Q: What does PBEsol give for Er3Sb2Te (space group P-3m1) (in the Y3Sb2Te lattice)?
A: The net magnetic moment μ is 1.30 Bohr magnetons per atom.

Task: estimate the LDA result for MgRbAsBr5Cl (space group P1).
Answer: electron band mass 1.10 m₀

Q: What does LDA give for BaSr (space group P-3m1)?
A: The volume is 51.4 Å³/atom.

Q: What does HSE06 give for IrNbGe (space group P-6m2)?
A: The average DOS within approximately ±0.2 eV of the Fermi level is 0.212 states/eV per atom, the mean Fermi velocity ⟨v_F⟩ is 5.411 10⁵ m/s, the Hill shear modulus is 109.3 GPa, the polycrystalline Young's modulus (Hill) is 286.5 GPa, the stiffness matrix element C11 is 439.8 GPa and the stiffness matrix element C12 is 263.9 GPa.

Q: What does TM give for Sn2S2SeTe (space group P3m1) (in the Zr2S2SeTe lattice)?
A: The calculated energy band gap is 0.00 eV.

Q: What does AM05 give for W2VTiN4 (space group Amm2)?
A: The volume is 9.4 Å³/atom.

Q: What does r2SCAN give for HfTaPt10 (space group C2/m) (-2% biaxial strain in the (001) plane)?
A: The lattice parameter a is 7.738 Å, the lattice constant b is 7.880 Å, the length of lattice vector c is 6.387 Å, the theoretical density is 20.67 g/cm3, the average distance from each atom to its closest neighbor is 2.737 Å and the minimum first-shell distance around Pt is 2.716 Å.

Q: What does TASK give for Hg2CdMgS4 (space group I-42m)?
A: The electron band mass is 0.21 m₀.